At the PET-OMAD-S (machine-learned potential) level, the (11-20) face of Ta2CN in P3m1 (6.5 Å thin film) shows a surface energy per unit area of 1.84 J m-2. According to DFT-PBEsol, the (11-20) face of magnesium zinc sulfide MgZn2S3 in P3m1 (3.9 Å thin film) has a mean distance to the closest neighbouring atom of 2.252 Å, a film thickness (nucleus to nucleus) of 2.487 Å and a separation of the closest pair of atoms of 2.213 Å. According to DFT-PBEsol, Ge5Si9 in R3m has an a-axis lattice constant of 3.897 Å and a lattice parameter c of 66.79 Å. According to DFT-PBEsol, the (1 0 0) face of strontium palladium germanide SrPd2Ge2 in I4/mmm (8.7 Å thin film) has a density of states N(E) averaged over approximately E_F ± 0.2 eV of 0.581 states/eV per atom.